First-principles data

compound; case; theory; remark; bond distance R(Al–C) [Å]; length of the Al–Al bond to the surface [Å]; height z (z = 0 at the top heavy atom of the adsorbate-free surface) [Å]
adsorbate-free Al (111) facet; "Al atom (in C2H6Al; bonded to 2 C, and to Al of the surface) of the adsorbed product of the step AlMe3 → AlMe2* + Me*, coverage 0.91 × 10¹⁴ cm⁻²"; r2SCAN+rVV10; the product may have lower forms; 1.97; 2.77; 2.3